Calculated properties

Calculations on Sb on the S site ($\mathrm{Sb_{S}}$) in ordered WS$_{0.5}$Te$_{1.5}$ (P3m1) (1 out of 4) with rev-vdW-DF2 yield a calculated max. energy gap near E$_F$ of 0.221 eV and a calculated highest occupied to lowest unoccupied eigenvalue gap of 0.000 eV.

Calculations on a substitutional Sr impurity at the K site (SrK) (10-fold site) in K4ZnP2 (R-3m, rhombohedral) (1/16 substitution) with DFT (r2SCAN) yield a calculated max. energy gap near E$_F$ of 1.272 eV and a calculated highest occupied to lowest unoccupied eigenvalue gap of 0.000 eV.